First-principles data

dissociation of adsorbed Hf(NH)Br3 into adsorbed HfNBr3 and H on the Hf/N-terminated HfN(100) surface by harmonic transition-state theory on optB88-vdW//rev-vdW-DF2 (remark: the same calculation in rev-vdW-DF2 missed its lab check on barriers) -> log10 k_fwd (s⁻¹) at 200 °C -4.8, log10 k_fwd (s⁻¹) at 300 °C -1.7, log10 k_fwd (s⁻¹) at 400 °C 0.4, lg(k_rev/s⁻¹) at 300 °C, site-normalised, unit coverages -0.5
MoOI4* → MoOI3* + I* on the Mo/Si-terminated (110) surface of tetragonal MoSi2 by harmonic transition-state theory on optB88-vdW//rev-vdW-DF2 (remark: the same calculation in rev-vdW-DF2 missed its lab check on barriers) -> log10 k_fwd (s⁻¹) at 200 °C 11.3, log10 k_fwd (s⁻¹) at 300 °C 11.5, log10 k_fwd (s⁻¹) at 400 °C 11.6, lg(k_rev/s⁻¹) at 300 °C, site-normalised, unit coverages 6.2, log10 of the probability of reaction per surface impingement from the gas at 300 °C 0.0
dissociation of adsorbed Ni(CO)4 into adsorbed Ni(CO)3 and CO on the Ni/Si-terminated NiSi(111) surface bearing 3.5 CH3 per nm², in-plane cell area 1.16 nm² by harmonic transition-state theory on r2SCAN+rVV10//rev-vdW-DF2 (remark: the same calculation in rev-vdW-DF2 missed its lab check on clean surfaces' barriers; the layer rearranges into a higher form than its reference, and a lower one may exist; may be too fast, as any rise to the separated fragments isn't counted) -> log10 k_fwd (s⁻¹) at 200 °C 7.8, log10 k_fwd (s⁻¹) at 300 °C 8.5, log10 k_fwd (s⁻¹) at 400 °C 8.9, log10 of the reactive uptake coefficient at 300 °C, excluding site blocking by the layer -4.3
CH3CH(CH3)OH* → CH3C(CH3)OH* + H* on Ru(0001) precovered with 1.3 hfac nm⁻², 1.59 nm² cell, hfac: hexafluoroacetylacetonate by harmonic transition-state theory on rev-vdW-DF2 (remark: this method missed its lab check on clean surfaces' barriers; may be too fast, as any rise to the separated fragments isn't counted) -> log10 k_fwd (s⁻¹) at 200 °C 4.3, log10 k_fwd (s⁻¹) at 300 °C 5.8, log10 k_fwd (s⁻¹) at 400 °C 6.8
Si2H6* → SiH3SiH2* + H* step on a CoSi(100) slab with Co/Si termination and 0.6 iPr-dad per nm² already adsorbed, 1.56 nm² cell, iPr-dad: 1,4-diisopropyl-1,4-diazabutadiene by harmonic transition-state theory on r2SCAN+rVV10//rev-vdW-DF2 (remark: the same calculation in rev-vdW-DF2 missed its lab check on clean surfaces' barriers; it may split as it lands; the slab's lower magnetic state isn't used) -> log10 k_fwd (s⁻¹) at 200 °C 10.8, log10 k_fwd (s⁻¹) at 300 °C 11.1, log10 k_fwd (s⁻¹) at 400 °C 11.4
dissociation of adsorbed CH3CH2CH2 into adsorbed CH3CHCH2 and H on the Al/Ru-terminated RuAl(110) surface by harmonic transition-state theory on rev-vdW-DF2 (remark: this method missed its lab check on barriers) -> log10 k_fwd (s⁻¹) at 200 °C 13.0, log10 k_fwd (s⁻¹) at 300 °C 13.0, log10 k_fwd (s⁻¹) at 400 °C 13.1, lg(k_rev/s⁻¹) at 300 °C, site-normalised, unit coverages 7.8
the reaction AlCpCl* → Al(Cp)* + Cl* on Al/Cu-terminated θ-CuAl2(101) by harmonic transition-state theory on RPBE//rev-vdW-DF2 -> log10 k_fwd (s⁻¹) at 200 °C 12.6, log10 k_fwd (s⁻¹) at 300 °C 12.6, log10 k_fwd (s⁻¹) at 400 °C 12.5, lg(k_rev/s⁻¹) at 300 °C, site-normalised, unit coverages 10.8
reaction SiH3N(CH3)2* → N(CH3)2* + SiH3* on Si-terminated IrSi(011) (axes b < a < c) precovered with 7.6 Cl per nm², in-plane cell area 1.57 nm² by harmonic transition-state theory on r2SCAN+rVV10//rev-vdW-DF2 (remark: the same calculation in rev-vdW-DF2 missed its lab check on clean surfaces' barriers; it may split as it lands; the layer rearranges into a higher form than its reference, and a lower one may exist; may be too fast, as any rise to the separated fragments isn't counted) -> log10 k_fwd (s⁻¹) at 200 °C -10.7, log10 k_fwd (s⁻¹) at 300 °C -7.1, log10 k_fwd (s⁻¹) at 400 °C -4.6
CH3CH2CH2C* → CH3CH2CHC* + H* step on the (001) face of Al/Cu-terminated η2-CuAl, indexed with b < c < a by harmonic transition-state theory on optB88-vdW//rev-vdW-DF2 (remark: the same calculation in rev-vdW-DF2 missed its lab check on barriers) -> log10 k_fwd (s⁻¹) at 200 °C 2.5, log10 k_fwd (s⁻¹) at 300 °C 4.4, log10 k_fwd (s⁻¹) at 400 °C 5.7, lg(k_rev/s⁻¹) at 300 °C, site-normalised, unit coverages 7.1
Mo(c-CCHCHCHCH)* → Mo* + c-CCHCHCHCH* on Mo(110) by harmonic transition-state theory on rev-vdW-DF2 (remark: this method missed its lab check on barriers; an adsorbate's ring lies on the surface, and has nearly left its metal; the saddle has no imaginary mode on a rigid slab) -> log10 k_fwd (s⁻¹) at 200 °C 10.1, log10 k_fwd (s⁻¹) at 300 °C 10.5, log10 k_fwd (s⁻¹) at 400 °C 10.7
the reaction RhCl3* → RhCl2* + Cl* on Al/Rh-terminated RhAl(110) precovered with 3.0 CH3CH(CH2)CH3 per nm², 1.01 nm² cell by harmonic transition-state theory on r2SCAN+rVV10//rev-vdW-DF2 (remark: the same calculation in rev-vdW-DF2 missed its lab check on clean surfaces' barriers; the layer rearranges into a higher form than its reference, and a lower one may exist; an adsorbed state may be short-lived; it may split as it lands; may be too fast, as any rise to the separated fragments isn't counted) -> log10 k_fwd (s⁻¹) at 200 °C 11.1, log10 k_fwd (s⁻¹) at 300 °C 11.4, log10 k_fwd (s⁻¹) at 400 °C 11.6
NHN* → NH* + N* on Rh(100) by harmonic transition-state theory on r2SCAN+rVV10//rev-vdW-DF2 (remark: the same calculation in rev-vdW-DF2 missed its lab check on barriers) -> log10 k_fwd (s⁻¹) at 200 °C 4.3, log10 k_fwd (s⁻¹) at 300 °C 5.9, log10 k_fwd (s⁻¹) at 400 °C 7.0, lg(k_rev/s⁻¹) at 300 °C, site-normalised, unit coverages -4.4
H abstraction step Ir(N,N′-dimethylacetamidinate)(CO)2* → Ir(CH3NC(CH3)NCH2)(CO)2* + H* on iridium(111) at an Zn precoverage of 15.5 nm⁻², 1.61 nm² cell, Me-amd: N,N'-dimethylacetamidinate by harmonic transition-state theory on optB88-vdW//rev-vdW-DF2 (remark: the same calculation in rev-vdW-DF2 missed its lab check on clean surfaces' barriers; may be too fast, as any rise to the separated fragments isn't counted) -> log10 k_fwd (s⁻¹) at 200 °C -3.3, log10 k_fwd (s⁻¹) at 300 °C -0.6, log10 k_fwd (s⁻¹) at 400 °C 1.3, log10 of the probability of reaction per surface impingement from the gas at 300 °C -8.2
the reaction Ti(N(CH3)2)2Cl2* + Si* → Ti(N(CH3)2)2Cl* + SiCl* on Si/Ti-terminated C54-TiSi2(131) (axes a < b < c) by harmonic transition-state theory on optB88-vdW//rev-vdW-DF2 (remark: the same calculation in rev-vdW-DF2 missed its lab check on barriers; the saddle has no imaginary mode on a rigid slab; the barrier may be too low, as DFT didn't follow the whole path) -> common logarithm of the rate constant of the forward reaction in s⁻¹ per site, at 200 °C and unit coverages 0.4, common logarithm of the rate constant of the forward reaction in s⁻¹ per site, at 300 °C and unit coverages 2.9, common logarithm of the rate constant of the forward reaction in s⁻¹ per site, at 400 °C and unit coverages 4.6, lg(k_rev/s⁻¹) at 300 °C, site-normalised, unit coverages 2.2
the reaction NH2* → NH* + H* on Si/Ti-terminated Ti5Si3(0001) by harmonic transition-state theory on optB88-vdW//rev-vdW-DF2 (remark: the same calculation in rev-vdW-DF2 missed its lab check on barriers; the program warned about an electronic state) -> log10 k_fwd (s⁻¹) at 200 °C 9.3, log10 k_fwd (s⁻¹) at 300 °C 9.9, log10 k_fwd (s⁻¹) at 400 °C 10.4, lg(k_rev/s⁻¹) at 300 °C, site-normalised, unit coverages -6.6
loss of one I atom from adsorbed SiCl2I to the surface, forming SiCl2* and I*, on Si-terminated Mo5Si3(110) by harmonic transition-state theory on r2SCAN+rVV10//rev-vdW-DF2 (remark: the same calculation in rev-vdW-DF2 missed its lab check on barriers; the saddle is mainly another motion than the bond's breaking) -> log10 k_fwd (s⁻¹) at 200 °C 12.7, log10 k_fwd (s⁻¹) at 300 °C 12.7, log10 k_fwd (s⁻¹) at 400 °C 12.7, lg(k_rev/s⁻¹) at 300 °C, site-normalised, unit coverages 0.2